Simulation summary

* (101) surface of α-cristobalite SiO2 with 4.9 Q³ silanols/nm², band of the antisymmetric Mo-N stretch of N bonded to two C and Mo (mixed with the symmetric N-C stretch of CH3 bonded to N; rock of CH3 bonded to N; one mode per cell) at the reacting site after the step O-Mo(NMe2)3* → O-MoH(NMe2)2* + MeN=CH2 (earlier: Mo(NMe2)4 binds at O-H and loses NMe2 as HNMe2), 1.6 nm² surface cell: rev-vdW-DF2 (remark: such values missed their lab check in r2SCAN+rVV10; the product may have lower forms) harmonic frequency ω 580 cm-1